DFT results

| Formula | Space group | System | Method | Result |
|---|---|---|---|---|
| 1T-VSe2 | P-3m1, trigonal | - | r²SCAN+D3(BJ) | average DOS within approximately ±0.2 eV of the Fermi level 0.519 states/eV per atom; average vF 1.786 10⁵ m/s; spin polarisation in the vicinity of the Fermi level 83.82 %; maximum local spin moment 1.300 Bohr magnetons |
| In2Ga3P3Bi2 | R3m | on the lattice of In2Ga3As3Bi2 | DFT-HSE06 | average DOS within approximately ±0.2 eV of the Fermi level 0.099 states/eV per atom |
| V5Al | Cmmm, orthorhombic | - | DFT (LDA) | average DOS within approximately ±0.2 eV of the Fermi level 0.967 states/eV per atom |
| ReB | Pnma | - | optB88-vdW | average DOS within approximately ±0.2 eV of the Fermi level 0.503 states/eV per atom |
| Y2ZrScP2 | Immm, orthorhombic | (001)-plane biaxial strain: +1.6%, cell clamped out of plane | DFT-HSE06 | average DOS within approximately ±0.2 eV of the Fermi level 0.828 states/eV per atom; energy relative to the unstrained structure 6.508 meV/atom; ⟨σ∥⟩ (tension positive) 3.038 GPa |
| NaIr3B | P6/mmm, hexagonal | - | r²SCAN+SOC | average DOS within approximately ±0.2 eV of the Fermi level 0.805 states/eV per atom |
| CaTiPt2Sn | I-4m2, tetragonal | - | DFT-PBEsol | average DOS within approximately ±0.2 eV of the Fermi level 0.747 states/eV per atom |
| LiIrGa2 | Fm-3m | - | DFT-HSE06 | average DOS within approximately ±0.2 eV of the Fermi level 0.300 states/eV per atom; average vF 10.16 10⁵ m/s |
| Li2PdAl | F-43m, cubic | - | DFT-PBEsol | average DOS within approximately ±0.2 eV of the Fermi level 0.368 states/eV per atom; average vF 8.445 10⁵ m/s; VRH shear modulus G 33.76 GPa; E_VRH 88.08 GPa; c11 97.07 GPa; c12 64.08 GPa |
| CaLa2GeO | P4/mmm, tetragonal | - | WC | average DOS within approximately ±0.2 eV of the Fermi level 0.809 states/eV per atom |
| MgWPt2 | P4/mmm | - | DFT-r2SCAN | average DOS within approximately ±0.2 eV of the Fermi level 0.483 states/eV per atom; direction-averaged Drude plasma frequency 6.001 eV; in-plane Drude plasma frequency 6.367 eV; c-axis Drude plasma frequency 5.192 eV; directionally averaged resistivity–mean free path product 9.898 10⁻¹⁶ Ω m²; basal-plane ρλ 9.216 10⁻¹⁶ Ω m² |
| Sc4PAsBi2 | P2/m, monoclinic | [010], [001] shear strain component = +3.6% | DFT-r2SCAN | average DOS within approximately ±0.2 eV of the Fermi level 0.223 states/eV per atom; energy relative to the unstrained structure 4.652 meV/atom; shearing stress 1.763 GPa |